DFT results

1. AlN(0001) with 3/4 ML of F (1 ML = one per top-layer Al atom), surface Al atom (bonded to 3 N, and to F of the adsorbate; 1.8 Å below the adsorbate-free surface's top heavy atom) beside intact adsorbed HF, 1.00 nm⁻² coverage: r2SCAN ΔSCF on r2SCAN+rVV10 geometries (remark: its lab check passed, but had no case like this; the slab has an unscreened polarization field; partly dissociated, with a bond stretched by over 18%; the slab's own field lowers the top's lines by roughly 0.55 eV against the substrate's; a bond of the surface opens) aluminum 2p3/2 core-electron binding energy shift (ΔCEBE) from the same level in the substrate 0.42 eV, Al 2p3/2 core-level shift excluding final-state screening, relative to the same line of the substrate 0.05 eV
2. amorphous HfO2 with 6.7 OH per nm², Al atom (bonded to 3 N, and to O of the surface) of intact adsorbed Al(NMe2)3, coverage 0.84 per nm²: r2SCAN ΔSCF on r2SCAN+rVV10 geometries (remark: not checked against measurements; one small patch, and a learned potential made the glass; at best metastable, as a reacted form is lower) core-level Al 2p3/2 binding-energy shift (relative to Al bonded to 3 N in gaseous Al(NMe2)3) -0.56 eV, initial-state part of the Al 2p3/2 shift (relative to Al bonded to 3 N in gaseous Al(NMe2)3) 0.34 eV, final-state (screening) part of the Al 2p3/2 shift (relative to Al bonded to 3 N in gaseous Al(NMe2)3) -0.90 eV
3. hydroxyl-terminated α-Al₂O₃(0001) at a bridging OH coverage of 15.3 nm⁻², Al atom (bonded to 3 H and N, and to O of the surface) of intact adsorbed AlH3(NMe3), 0.73 nm⁻² coverage: r2SCAN ΔSCF on r2SCAN+rVV10 geometries (remark: not checked against measurements) core-level Al 2p3/2 binding-energy shift (relative to Al bonded to 3 H and N in gaseous AlH3(NMe3)) -1.08 eV, initial-state part of the Al 2p3/2 shift (relative to Al bonded to 3 H and N in gaseous AlH3(NMe3)) 0.07 eV, final-state (screening) part of the Al 2p3/2 shift (relative to Al bonded to 3 H and N in gaseous AlH3(NMe3)) -1.15 eV
4. germanium (100) surface in the 2×1 reconstruction with one hydrogen atom bonded to each dimer atom, Al atom (in C4H10AlO; bonded to O and C, and to Ge of the surface) of the adsorbed product of the step Ge-H* + AlMe2(OiPr) → Ge-AlMe(OiPr)* + CH4, 0.78 nm⁻² coverage: HSE06 ΔSCF on r2SCAN+rVV10 geometries (remark: not checked against measurements; the product may have lower forms) Al 2p3/2 core-electron binding energy shift (ΔCEBE) from Al attached to O and 2 C in gaseous (CH3)2AlOCH(CH3)2 -1.30 eV
5. bare (111)-oriented copper surface, Al atom (bonded to 9 Cu of the surface) of the adsorbed product of the step AlMe* → Al* + Me* (earlier: AlMe3 monomer dissociates at its bond to Me, then the fragment gives Me to the face), 1.14 nm⁻² coverage: r2SCAN ΔSCF on r2SCAN+rVV10 geometries (remark: not checked against measurements; the product may have lower forms) core-level Al 2p3/2 binding-energy shift (relative to Al bonded to 3 C in gaseous AlMe3, after adding the adsorbate-free surface's work function) -2.15 eV, initial-state part of the Al 2p3/2 shift (relative to Al bonded to 3 C in gaseous AlMe3, after adding the adsorbate-free surface's work function) 1.63 eV, final-state (screening) part of the Al 2p3/2 shift (relative to Al bonded to 3 C in gaseous AlMe3, after adding the adsorbate-free surface's work function) -3.78 eV
6. (111) face of TiN with NH filling all positions of the missing next nitrogen layer, Al atom (bonded to 3 C, and to N of the surface) of intact adsorbed AlEt3, 1.08 nm⁻² coverage: PBEsol ΔSCF on r2SCAN+rVV10 geometries (remark: not checked against measurements; an idealized termination; the hole is probably overscreened in this small cell) core-level Al 2p3/2 binding-energy shift (relative to Al bonded to 3 C in gaseous AlEt3, after adding the adsorbate-free surface's work function) -3.93 eV
7. α-cristobalite SiO₂(101) surface with 4.9 OCH₃ groups per nm², Al atom (in AlCl2; bonded to 2 Cl, and to 2 O of the surface) of reacted AlCl3 (split into AlCl2 (on O) and CH3Cl (with CH3 from the slab, with no bond to the surface)), 0.61 nm⁻² coverage: HSE06 ΔSCF on r2SCAN+rVV10 geometries (remark: not checked against measurements; other products may be lower) Al 2p3/2 chemical shift referenced to the aluminum atom bonded to 3 Cl in the free AlCl₃ molecule -2.88 eV
8. bare (111)-oriented platinum surface, Al atom (in CH3Al; bonded to C, and to 3 Pt of the surface) of reacted AlMe3 (split into CH3Al (on Pt) and 2 × CH3 (on Pt)), 0.94 nm⁻² coverage: r2SCAN ΔSCF on r2SCAN+rVV10 geometries (remark: not checked against measurements; other products may be lower) core-level Al 2p3/2 binding-energy shift (relative to Al bonded to 3 C in gaseous AlMe3, after adding the adsorbate-free surface's work function) -1.18 eV, initial-state part of the Al 2p3/2 shift (relative to Al bonded to 3 C in gaseous AlMe3, after adding the adsorbate-free surface's work function) 2.05 eV, final-state (screening) part of the Al 2p3/2 shift (relative to Al bonded to 3 C in gaseous AlMe3, after adding the adsorbate-free surface's work function) -3.23 eV
9. surface-hydroxylated m-ZrO₂(001) (7.5 OH_br/nm²), Al atom (in C4H10AlO; bonded to O and C, and to 3 O of the surface) of the adsorbed product of the step O-H* + AlMe2(OiPr) → O-AlMe(OiPr)* + CH4, 0.93 nm⁻² coverage: r2SCAN ΔSCF on r2SCAN+rVV10 geometries (remark: not checked against measurements; the product may have lower forms) Al 2p3/2 core-electron binding energy shift (ΔCEBE) from Al attached to O and 2 C in gaseous (CH3)2AlOCH(CH3)2 -1.09 eV, initial-state part of the Al 2p3/2 shift (relative to Al bonded to O and 2 C in gaseous AlMe2(OiPr)) 0.27 eV, ΔE_FS, final-state contribution to the Al 2p3/2 BE shift relative to Al bonded to O and 2 C in gaseous DMAI -1.36 eV
10. Si₀.₅Ge₀.₅(100) with all dimers as OH–Si–Ge–H, alternating in orientation along the row, Al atom (bonded to 3 Cl, and to O of the surface) of intact adsorbed AlCl3, 0.82 nm⁻² coverage: r2SCAN ΔSCF on r2SCAN+rVV10 geometries (remark: not checked against measurements; one random arrangement of the alloy) Al 2p3/2 chemical shift referenced to the aluminum atom bonded to 3 Cl in the free AlCl₃ molecule -2.70 eV, initial-state contribution to the Al 2p3/2 core-level shift relative to Al bonded to 3 Cl in gas-phase AlCl₃ -1.24 eV, Al 2p3/2 final-state shift (screening part only) vs. Al bonded to 3 Cl in AlCl₃(g) -1.46 eV
11. fluorinated wurtzite ZnO(10-10), with 11.9 F per nm², Al atom (in AlCl2; bonded to 2 Cl, and to F and O of the surface) of reacted AlCl3 (split into AlCl2 (on F and O) and Cl (on Zn)), coverage 0.75 per nm²: r2SCAN ΔSCF on r2SCAN+rVV10 geometries (remark: not checked against measurements; the surface is metastable, as it has a lower form; other products may be lower) Al 2p3/2 chemical shift referenced to the aluminum atom bonded to 3 Cl in the free AlCl₃ molecule -1.38 eV, initial-state contribution to the Al 2p3/2 core-level shift relative to Al bonded to 3 Cl in gas-phase AlCl₃ -0.30 eV, Al 2p3/2 final-state shift (screening part only) vs. Al bonded to 3 Cl in AlCl₃(g) -1.08 eV